DFT results

When Ca3AsBrCl2 [P4/mmm] is calculated with PET-MAD-S 1.6+D3(BJ) (machine-learned potential), the lowest optical phonon frequency at Γ (imaginary shown as negative) is 36.32 cm⁻¹. We ran PET-MAD-S 1.6 (machine-learned potential) on Al3 Ir1 Ta2 [P6₃/mmc] and found that its lowest optical phonon frequency at Γ (imaginary shown as negative) is 65.70 cm⁻¹. We ran rVV10 on C₁₀H₆S₂ [P1̄] (under an applied pressure of 2 GPa) and found that its lowest optical phonon frequency at Γ (imaginary shown as negative) is 46.91 cm⁻¹. We ran PET-OMat-S (machine-learned potential) on N1 Y2 Zn1 [Cmcm] and found that its lowest optical phonon frequency at Γ (imaginary shown as negative) is 71.31 cm⁻¹. We ran HSE06 hybrid DFT on C2 Hf1 Zr2 [Immm] and found that its lowest optical phonon frequency at Γ (imaginary shown as negative) is 141.3 cm⁻¹. We ran PET-OMat-S (machine-learned potential) on Ba4 Ge4 Mg1 Sr3 [Pm] and found that its lowest optical phonon frequency at Γ (imaginary shown as negative) is 46.77 cm⁻¹. We ran SevenNet-0+D3(BJ) (machine-learned potential) on C₂H₁₂F₆N₆Ti [C2/m] and found that its lowest optical phonon frequency at Γ (imaginary shown as negative) is 60.68 cm⁻¹. We ran DFT (PBEsol) on AlB2-type VB₂ [P6/mmm] and found that its lowest optical phonon frequency at Γ (imaginary shown as negative) is 487.4 cm⁻¹.